Calculated properties

SrCa5S6 (C2/m), (010)-oriented surface, 18.1 Å thick film; HISS; valence band maximum below the vacuum level: 5.39 eV
YScCu2O2TeSe (Imm2); SCAN (remark: doubtful: it includes the strain energy of another functional's geometry); formation energy from the elements: -2.02 eV/atom